{"formula": "Li2PdH5", "sg": "No. 63", "xc": "r2SCAN", "palladium 4d density of states at the Fermi energy per eV per palladium atom": 0.094, "hydrogen 1s density of states at the Fermi energy per eV per hydrogen atom": 0.035}